{"formula": "Na2S", "sg": "Pnma", "case": "(011) surface", "xc": "r2SCAN+rVV10", "surface energy [J/m²]": 0.49}
{"formula": "TlDyS2", "sg": "R-3m", "case": "(0001) surface", "xc": "r2SCAN+rVV10", "surface energy [J/m²]": 0.33}
{"formula": "Ti2Sn3O10", "sg": "Cmm2", "case": "(100)-oriented surface", "xc": "r2SCAN meta-GGA", "surface energy [J/m²]": 1.05}
{"formula": "As2TeS2", "sg": "C2/m", "case": "(401) surface", "xc": "r2SCAN+rVV10", "surface energy [J/m²]": 0.21}
{"formula": "C6O3N6", "sg": "P6_3/m", "case": "(11-20)-oriented surface", "xc": "r2SCAN+D4", "surface energy [J/m²]": 0.11}
{"formula": "ZnGaAlO4", "sg": "Imma", "case": "(013)-oriented surface", "xc": "r2SCAN+rVV10", "remark": "may be polar", "surface energy [J/m²]": 1.96}
{"formula": "β-carborundum", "case": "(100)-oriented surface", "measured": "SiC (hexagonal, P63mc): mean surface energy 3 J/m²", "xc": "r2SCAN meta-GGA", "remark": "may be polar", "surface energy [J/m²]": 3.57}
{"formula": "magnesium nitride chloride", "sg": "R-3m", "case": "(0001)-oriented surface", "xc": "r2SCAN meta-GGA", "remark": "may be polar", "surface energy [J/m²]": 1.61}
{"formula": "sodalite-type C4A3", "case": "(111)-oriented surface", "xc": "r2SCAN meta-GGA", "remark": "may be polar", "surface energy [J/m²]": 1.55}
{"formula": "Sr2CuIn3", "sg": "Cm", "case": "(31-2) surface", "xc": "r2SCAN meta-GGA", "remark": "perhaps lowered by a distortion", "surface energy [J/m²]": 0.66}
{"formula": "lanthanum tungsten nitride", "sg": "R3c", "case": "(10-14)-oriented surface", "xc": "r2SCAN meta-GGA", "surface energy [J/m²]": 1.53}
{"formula": "CaRuO4", "sg": "Pbcn", "case": "(121) surface", "xc": "r2SCAN meta-GGA", "surface energy [J/m²]": 0.63}
{"formula": "HfCuGa", "sg": "P63/mmc", "case": "(11-24) surface", "xc": "r2SCAN meta-GGA", "surface energy [J/m²]": 1.84}
{"formula": "VCo", "sg": "Pm-3m", "case": "(221)-oriented surface", "xc": "r2SCAN meta-GGA", "surface energy [J/m²]": 3.01}
{"formula": "Au2RhIn", "sg": "P4/mmm", "case": "(001)-oriented surface", "xc": "r2SCAN meta-GGA", "surface energy [J/m²]": 1.23}
{"formula": "AgIn3P2Te2", "sg": "P-4m2", "case": "(001)-oriented surface", "xc": "r2SCAN+rVV10", "remark": "may be polar", "surface energy [J/m²]": 0.91}
{"formula": "TiV5", "sg": "C2/m", "case": "(31-1)-oriented surface", "xc": "r2SCAN meta-GGA", "surface energy [J/m²]": 2.46}
{"formula": "K2NiH5", "sg": "P4/mmm", "case": "(101)-oriented surface", "xc": "r2SCAN meta-GGA", "surface energy [J/m²]": 0.24}
{"formula": "gudmundite (FeSbS)", "case": "(11-1)-oriented surface, no spin", "xc": "r2SCAN meta-GGA", "surface energy [J/m²]": 1.15}
{"formula": "In2Ru2O7", "sg": "Fd-3m", "case": "(110)-oriented surface", "xc": "r2SCAN meta-GGA", "surface energy [J/m²]": 1.49}
{"formula": "KZnP", "sg": "P6_3/mmc", "case": "(0001)-oriented surface", "xc": "r2SCAN meta-GGA", "surface energy [J/m²]": 0.52}
{"formula": "Fe5Ge2", "sg": "C2/m", "case": "(110) surface", "xc": "r2SCAN+rVV10", "surface energy [J/m²]": 1.74}
{"formula": "L12 MnNi3", "case": "(110)-oriented surface", "xc": "r2SCAN meta-GGA", "surface energy [J/m²]": 2.45}
{"formula": "K2BaMnV2O8", "sg": "P-3m1", "case": "(11-20)-oriented surface", "xc": "r2SCAN meta-GGA", "remark": "may be polar", "surface energy [J/m²]": 1.45}